DFT (PBE) run on YScTi2O6 (P-3m1), on the lattice of YScAl2O6 finished: magnetization M = 0.08 μB/atom
r2SCAN meta-GGA run on Ni3Pd3InSn (Pmm2) finished: magnetization M = 0.26 μB/atom
DFT (PBEsol) run on LiNbO3-type manganese titanate, pressurized to 2 GPa finished: magnetization M = 0.00 μB/atom
r2SCAN meta-GGA run on MnSb2Se4 (C2/m), in the ferromagnetic phase finished: magnetization M = 0.71 μB/atom
PBE+U run on thallium manganese oxide (Tl6MnO4) (P63mc) finished: magnetization M = 0.46 μB/atom
DFT (PBEsol) run on Re2O4Cl5 (P1) finished: magnetization M = 0.09 μB/atom
DFT-LDA run on MnFePd3Co3 intermetallic (P2/m), ε_biax = +4.5% in the (010) plane finished: magnetization M = 1.52 μB/atom
r2SCAN meta-GGA run on rubidium iron vanadium oxide (Rb2FeV2O7) (P-421m) finished: magnetization M = 0.33 μB/atom
r2SCAN meta-GGA run on AlMoRhCo intermetallic (Pmmm), pressurized to 7.5 GPa finished: magnetization M = 0.59 μB/atom
DFT-LDA run on cadmium manganese oxide (Cd3MnO4) (Pm-3m), -4.5% strain applied along the [001] axis finished: magnetization M = 0.00 μB/atom
HSE06 hybrid DFT run on chromium aluminum niobium telluride (Cr2AlNbTe6) (R3) finished: magnetization M = 0.39 μB/atom
DFT (PBE) run on FePt2Ni4 intermetallic (R-3m), -2.4% (0001) biaxial strain, out-of-plane dimension fixed finished: magnetization M = 0.84 μB/atom
PBE+D3(BJ) run on iron tantalum sulfide (FeTaS4) (P-6m2) finished: magnetization M = 0.24 μB/atom
DFT (PBE) run on iron cobalt nickel boride (FeCo2NiB4) (Pm), pressurized to 16 GPa finished: magnetization M = 0.00 μB/atom
r2SCAN meta-GGA run on lanthanum scandium titanium oxide (La2ScTiO6) (P4/mmm), pressurized to 6 GPa finished: magnetization M = 0.09 μB/atom
DFT (PBE) run on Mn6SnGe (P4/mmm), +1.5% uniaxial strain along [100], other dimensions held (remark: not the ground state) finished: magnetization M = 1.64 μB/atom